First-principles data

With r2SCAN+rVV10, we obtain for the reaction Al(acnac)* + Hacnac(g) → Al(acnac)2* + H* (on O) (acnac = 4-iminopent-2-en-2-olate) at a top Al atom (originally bonded to 3 O) on clean amorphous Al$_2$O$_3$ surface (1.11 nm² cell) (remark: not checked against measurements; a state may be metastable; crowded by its periodic images; one patch of a glass that a learned potential made) a reaction energy for uptake of the ligand of -2.13 eV.